Calculated properties

m-hafnium dioxide, complex formed by a Ca-for-Hf substitution and a N-for-O substitution / HSE06 (remark: the host may rearrange around Ca_Hf–N_O(+5); Ca_Hf–N_O(+5) may not be converged; the host may rearrange around Ca_Hf(0); the host may rearrange around N_O(+6); N_O(+6) may not be converged) / binding energy (positive if bound) for Fermi level at the host's own trapped hole's level 1.40 eV